Computed values

formula; symmetry; method; volume [Å³/atom]
ZnCdSi2As4; I-4; GGA-PBEsol; 22
ZrSn2Se6; R-3; optB88-vdW; 27
AuRuHf2; Fm-3m; SevenNet-l3i5 (machine-learned potential); 19
Ag3Au4; I4/mmm; HSE; 18